Simulation summary

crystal  symmetry  system  method  remark  result
the product complex of the gas-phase ligand exchange RuCl4 + AlH3 → RuHCl3 + AlH2Cl  -  singlet  ωB97X-D3(BJ)  -  overall charge on the first reactant's atoms by Hirshfeld (stockholder) partitioning -0.26 e
gas-phase dissociation AsH2Me → AsH2 + CH3  -  -  PBE0-D3(BJ)//ωB97X-D3(BJ)  not checked against measurements  bond dissociation energy (BDE) at 0 K 2.62 eV
amorphous InGaZnO4 (cooled at 270 K/ps)  -  defect-free  DFT-r2SCAN  such values missed their lab check; a learned potential made the glass  mean absolute ¹⁷O quadrupolar coupling constant C_Q averaged over 8 quenched samples 3.75 MHz; average magnitude of the ¹⁷O quadrupole coupling constant C_Q, lowest of 8 melt-quenched structures 3.50 MHz; largest site-averaged ¹⁷O C_Q magnitude among 8 quenched models 4.04 MHz; scatter (1σ) of the mean size of the quadrupole coupling C_Q of ¹⁷O (over 8 quenched samples) 0.16 MHz; mean size of the quadrupole coupling C_Q of ⁶⁷Zn (mean over 8 quenched samples) 23.8 MHz; mean size of the quadrupole coupling C_Q of ⁶⁷Zn (lowest of 8 quenched samples) 19.1 MHz
amorphous In-Ga-Zn oxide (In:Ga:Zn = 1:1:4)  -  Ga atom (bonded to 4 O; 2.97 Å from the defect) at an O vacancy (charge +2; the missing O was bonded to 2 Ga and 1 Zn; nearest metals Zn at 2.6 Å, Ga at 3.0 Å, Zn at 3.1 Å, Ga at 3.1 Å and In at 3.1 Å)  DFT-r2SCAN  not checked against measurements; a learned potential made the glass; includes a lasting rearrangement of the glass; without the cell's charged background, about 0.2 eV higher per unit of positive charge; with the core hole its sign may differ  ΔEB(Ga 1s, initial state) with respect to the pristine-film Ga average 0.06 eV; initial-state Ga 1s core-level binding energy shift relative to the same atom in the defect-free structure -0.01 eV
Mo  Im-3m  free-standing 1.78 nm thick (110) film, 8 atomic layers, with 7.1 N atoms/nm² adsorbed in an ordered layer on the top face, 300 K, current along [001]  DFT-r2SCAN  not checked against measurements  ballistic conductance per unit width 20.2 G₀/nm; area-specific ballistic conductance G_bal/A 0.877 ×10¹⁵ S/m²; ballistic conductance per area normalized to the bulk value 0.712; σ/σ_bulk (same constant τ) 0.545; ballistic conductance ratio G/G_clean (same crystallographic direction) 0.654
bare TiN(100)  -  reaction HBpin → C6H12BO2* + H* (by C-H scission, on the surface's metal atoms; HBpin = pinacolborane), 1.16 nm² cell, gas at 10 Pa  transition-state theory on r2SCAN+rVV10  this method missed its lab check on sticking probabilities; assumes that the H is carried off; with estimated vibrations  log10 of the net rate per site in s⁻¹ at 150 °C, for this reaction in the absence of competing ones -11.0; log10 of the net rate per site in s⁻¹ at 250 °C, for this reaction in the absence of competing ones -6.6; log10 of the net rate per site in s⁻¹ at 350 °C, for this reaction in the absence of competing ones -4.0; log10 of the net rate per site in s⁻¹ at 450 °C, for this reaction in the absence of competing ones -3.5
pristine Cu(111)  -  inhibitor layer of 1-hexene (bound by BuCHCH2 → C6H11* + ½ H2), 1.48 nm² surface unit cell  RPBE//r2SCAN+rVV10  r2SCAN+rVV10 missed its lab check on layers' densities and losses; the full layer is unfavourable at 200 °C and 100 Pa  areal density at saturation (limit: no sites left, or further molecules bound more than 0.5 eV less strongly than the first) 2.7 molecules per nm²
cleavage of one I atom from adsorbed ScI3 to form ScI2* and I* on the Sc/Si termination of ScSi(010) (axes chosen so that c < a < b)  -  -  optB88-vdW//rev-vdW-DF2  the same calculation in rev-vdW-DF2 missed its lab check  Ea from the adsorbed reactant 0.72 eV; ETS − E(gas-phase reactant) -3.61 eV
amorphous HfF4  -  reaction Hf* + 4 F* + HI(g) → Hf vacancy + HfF3I(g) + HF(g) at a top Hf atom (originally bonded to 6 F), 1.39 nm² cell  HSE06-D3(BJ)//r2SCAN+rVV10  r2SCAN+rVV10 missed its lab check on which materials etch; one site of one small amorphous model  overall reaction energy per atom removed 2.95 eV
4-atom aluminum nucleus on the clean α-Al2O3(0001) surface  -  lowest-energy 2D structure, lying flat  r2SCAN+rVV10  the flat form isn't level  shortest intracluster Al–Al distance 2.52 Å; min. distance to a surface oxygen atom 1.89 Å; total Hirshfeld spin moment of the cluster 0.5 Bohr magnetons; E_adh, frozen free-cluster reference (positive = bound) 6.30 eV
aqueous-phase peracetic acid oxidation of the Si-Sn bond in a SiF3-SnH3 cluster representing SiGeSn  -  3 additional explicit water molecules, 1 M etchant, stepwise oxidation  ωB97M-V/C-PCM//B3LYP-D4  this method missed its lab check  Gibbs free energy of the reactant complex relative to the separated reactants at 25 °C 34.6 kJ/mol; Gibbs energy change at 25 °C on going from the separated reactants to transition state 1 (Si-O formation accompanied by 2 H transfers) 45.5 kJ/mol; free energy of the adduct intermediate relative to the isolated reactants at 25 °C 35.1 kJ/mol; Gibbs energy of the second transition state relative to the separated reactants (Sn-O forms, Si-Sn breaks, O-O breaks and 2 H transfers, 25 °C) 56.7 kJ/mol; Gibbs free energy of the product complex relative to the separated reactants at 25 °C -466.7 kJ/mol
gas-phase dissociative ionization e⁻ + Ru(C6H6)(cod) → Ru(C6H6) + cod⁺ + 2 e⁻  -  cod: 1,5-cyclooctadiene  PBE0-D3(BJ)//ωB97X-D3(BJ)  not checked against measurements; the double hybrid and the other functionals disagree  thermodynamic threshold (T = 0 K) 11.96 eV
the gas-phase dissociation SiF(OMe)2⁺ → Si(OMe)2⁺ + F  -  -  ωB97M-V//ωB97X-D3(BJ)  not checked against measurements  reaction energy for dissociation at 0 K 6.19 eV
HCl on hydroxylated wz-ZnO(10-10) (3.0 terminal OH, 3.0 bridging OH, 3.0 H2O per nm²)  -  coverage 0.75 per nm², reacted: split into Cl (unbound) and H (on O), 1 Cl-H bond opened  ωB97M-V//r2SCAN+rVV10  not checked against measurements; other products may be lower  reactive adsorption energy relative to the gas-phase molecule (negative = exothermic) -1.16 eV
cubic SiC (3C, F-43m) doped with 4.5×10²⁰ cm⁻³ Ge (0.926% of the C sites)  -  neutral dopants in a periodic supercell, undoped r2SCAN lattice parameters, without SOC  DFT-r2SCAN  not checked against measurements  change in energy on doping of the lowest level arising from the conduction band edge splitting -0.061 eV; spectral weight of the lowest CBM-derived level 33 %; ΔEC on doping, 2nd-lowest sublevel of the split edge 0.019 eV; CB-edge spectral weight in the 2nd-lowest split level 66 %
H-terminated Si(001)-(2×1) under −3.0% biaxial strain  -  neutral Sn atom on Si's site, 2.22 nm² surface cell  r2SCAN+rVV10  -  change in the cell's outward dipole (with Sn in the top atomic layer, from the slab with Sn in the ninth atomic layer) 0.01 e Å; change in the cell's outward dipole (with Sn in the second atomic layer, from the slab with Sn in the ninth atomic layer) 0.01 e Å; change in the cell's outward dipole (with Sn in the third atomic layer (between the dimer rows), from the slab with Sn in the ninth atomic layer) 0.01 e Å; change in the cell's outward dipole (with Sn in the third atomic layer (under a dimer row), from the slab with Sn in the ninth atomic layer) -0.02 e Å; change in the cell's outward dipole (with Sn in the fourth atomic layer (between the dimer rows), from the slab with Sn in the ninth atomic layer) 0.00 e Å; change in the cell's outward dipole (with Sn in the fourth atomic layer (under a dimer row), from the slab with Sn in the ninth atomic layer) -0.02 e Å
amorphous SiO2 film surface with an areal OH density of 4.1/nm²  -  (benzene)(1,3-cyclohexadiene)ruthenium adsorbed on a full inhibitor layer of acetic acid (bound by AcOH + OH* → C2H3O2* + H2O; 3.4 per nm²), less one molecule per cell,, 1.45 nm² surface unit cell  transition-state theory on r2SCAN+rVV10  not checked against measurements; one patch of a glass that a learned potential made; the slab has a lower form; with estimated vibrations  kB T² d ln k_des/dT for molecular desorption at 250 °C 0.63 eV; log10(A_des / s⁻¹) for molecular desorption at 250 °C 17.9; log10 k_des (k_des in s⁻¹) for desorption of the intact molecule at 150 °C 10.4; log10 k_des (k_des in s⁻¹) for desorption of the intact molecule at 250 °C 11.8; log10 k_des (k_des in s⁻¹) for desorption of the intact molecule at 350 °C 12.8
free-standing HfO2 slab (parent phase: antipolar orthorhombic Pbca, orientation: (010), cation layers: 8)  -  indexed with a = 10.0 Å, b = 5.2 Å, c = 5.0 Å, no adsorbates  one-shot HSE06 on r2SCAN+rVV10 orbitals and geometries  not checked against measurements; the k-mesh can miss a band edge  average ionization potential of the two surfaces 9.09 eV; mean of the top- and bottom-surface EAs 3.86 eV; theoretical energy gap (counting any surface states) 5.23 eV
gaseous PH2(OtBu)  -  name: (tert-butoxy)phosphine  CCSD(T)//ωB97X-D3(BJ)  not checked against measurements  vertical ionization potential 9.52 eV; adiabatic ionization energy (AIE) 8.43 eV
surface-bound SiBr2I2 on silicon-terminated tetragonal MoSi2(112)  -  -  detailed balance with unit sticking on r2SCAN+rVV10//rev-vdW-DF2  the same calculation in rev-vdW-DF2 missed its lab check on binding energies; an adsorbate has partly split  log10 k_des (s⁻¹) at 200 °C -1.3; log10 k_des (s⁻¹) at 300 °C 1.7; log10 k_des (s⁻¹) at 400 °C 3.8
amorphous Ta2O5 film surface with an areal OH density of 4.7/nm²  -  reaction [C2H3O2]* + MoO2Cl2 → Cl* + [C2H3O2]MoO2Cl* at a full inhibitor layer of acetic acid (bound by AcOH + OH* → C2H3O2* + H2O; 3.9 per nm²), less one molecule per cell,, 1.27 nm² surface unit cell, gas-phase pressure of 10 Pa  transition-state theory on optB88-vdW//r2SCAN+rVV10  not checked against measurements; in the adsorbed product the ligand only bridges to the surface; one patch of a glass that a learned potential made; the product can fall back, so it assumes a further step that takes 1 s; the slab has a lower form; with estimated vibrations  log10 of the net rate per site in s⁻¹ at 250 °C, for this reaction in the absence of competing ones -5.0; log10 of the net rate per site in s⁻¹ at 400 °C, for this reaction in the absence of competing ones -5.4; log10 of the net rate per site in s⁻¹ at 550 °C, for this reaction in the absence of competing ones -6.9
SiBr2I* → SiBr2* + I* on the Si-terminated tetragonal WSi2(112) surface  -  -  optB88-vdW//rev-vdW-DF2  the same calculation in rev-vdW-DF2 missed its lab check  Ea from the adsorbed reactant 0.21 eV
wz-GaN:Be,Sn with 8.33% Be and 8.33% Sn as percentages of all cation sites  -  zero stress, one Ga40Be4Sn4N48 special quasirandom structure (SQS), single-domain  r2SCAN+rVV10  not checked against measurements  stiffness coefficient C11 350 GPa; stiffness coefficient C12 130 GPa; stiffness coefficient C13 97 GPa; stiffness coefficient C33 380 GPa; stiffness coefficient C44 93 GPa
anatase TiO2 with 1 Sn for Ti in 8 formula units  -  (101) film at 0% biaxial strain, space group P-42m, the ideal anatase cell's axes, single domain at 0 K and fixed strain  DFT-PBEsol  the same calculation in r2SCAN+rVV10 missed its lab check; r2SCAN+rVV10 missed a lab check of how strain shifts anatase's soft mode  polarisation response to a 1 MV/cm field normal to the film, in the more polarisable sense 4.90 μC/cm2; dielectric energy storage density under 1 MV/cm perpendicular to the film for the softer field sign 2.43 J/cm³